La9 Sc1 Sn2 (P4/mmm), In-on-Sn substitution (In_Sn), 1 in 4 by DFT-r2SCAN → a 5.066 angstrom, unit cell dimension c 15.37 angstrom, mean dopant-site bond length (CN = 12) 3.603 angstrom, relative change in volume per atom 0.290 %